formula  symmetry  system  theory  remark  average electron effective mass [mₑ]  expt.
Ge₄SSeTe₂  Cm, monoclinic  -  LDA  -  0.25  -
AlBiO₃  R3m, rhombohedral  (0001) in-plane biaxial strain of +3%  GGA-PBEsol  -  0.34  -
Cd3MgSe3Te  P3m1  +1.5% uniaxial strain along [11-20], other dimensions held  GGA-PBEsol  -  0.08  -
Al₂Se₃  R3̄c, rhombohedral  fixed Al₂S₃ cell  GGA-PBE  -  0.35  -
TiGeSiO6  P2  -  GGA-PBEsol  -  2.84  -
ScCu2InO4  P-3m1  +2% uniaxial strain along [1-100]  PW91  -  0.49  -
Al₂LuO₆Sc  I4̄2m, tetragonal  -  GGA-PBE  -  1.20  -
GaIn₂N₄Sc  I4̄, tetragonal  ε_biax = +2.4% in the (100) plane, all other strains zero  GGA-PBEsol  -  0.25  -
AlN₂Sc  R3̄m, rhombohedral  -  LDA  -  0.35  -
Be₃CdTe₄  Cm, monoclinic  -  LAK  -  0.47  -
InGa4BN6  P3m1  -  GGA-PBEsol  -  0.20  -
F₃Ga₄P₃  C2, monoclinic  -  GGA-PBE  -  0.13  -
Ga₂InP₃  P3m1, trigonal  -  optB88-vdW  -  0.08  -
GeSi2N4  P21/m  at 10 GPa  GFN1-xTB (tight binding)  -  1.08  -
ScInGa2O6  R3  at 6 GPa  GGA-PBEsol  -  0.30  -
C₄Si₃Sn  P4̄3m, cubic  (111) in-plane biaxial strain of -0.5%  GFN1-xTB (tight binding)  -  0.51  -
SZn  P6₃mc, hexagonal  (0001) in-plane biaxial strain of +3%  GGA-PBEsol  -  0.16  unstrained SZn (phase not stated): electron mass 0.28 m_e (at Γ)
Bi₂O₅Pb₂  P2₁/c, monoclinic  -  SCAN  doubtful  1.14  -
YNbO4  P2/c  -  GGA-PBE  -  1.98  -
HfO₈Ti₂Zr  Cm, monoclinic  -  GGA-PBE  doubtful  1.97  -
AlN  -  2D slab  GGA-PBEsol  -  0.48  -
nordenskiöldine (B₂CaO₆Sn)  -  12 GPa  optB88-vdW  -  0.78  -
Hf2ZrTiO8  Pmm2  at 5 GPa  GGA-PBE  doubtful: the differences between the cells may be largely numerical noise or rounding  1.29  -
F₂Ge  P2₁2₁2₁, orthorhombic  +4.5% [001] uniaxial strain  rev-vdW-DF2  -  1.16  -